First-principles data

With GGA-PBEsol, we obtain for the L12 VPt$_3$ (111) surface (8.9 Å slab) a work function of 5.35 eV.
With GGA-PBE, we obtain for the (110) surface of Fe5PtNi4 (space group Pmmm) (4.2 Å film) a work function of 4.82 eV.
With GGA-PBEsol, we obtain for the tetragonal ScVMnCo (110) surface (space group P4mm, no. 99) (8.3 Å slab) (remark: doubtful) a work function of 4.10 eV.
Calculations on the trigonal AuCu$_3$Sn$_4$ (10$\bar{1}$0) surface (space group P$\bar{3}$m1, no. 164) (3.7 Å slab) with GGA-PBE yield a work function of 4.31 eV.